Calculated properties

compound; case; functional; remark; result
Ge:ZrO2 in the antipolar Pbca phase, 12.5 cation% Ge; σ = 0, single SQS configuration, Zr28Ge4O64; HSE06 on r2SCAN+rVV10 geometries; "not checked against measurements; the monoclinic phase is strongly distorted"; energy relative to the monoclinic phase 98.1 meV per formula unit
I atom loss from gaseous CoI3 to form CoI2; -; PBE0-D3(BJ)//ωB97X-D3(BJ); not checked against measurements; bond dissociation energy at 0 K 1.01 eV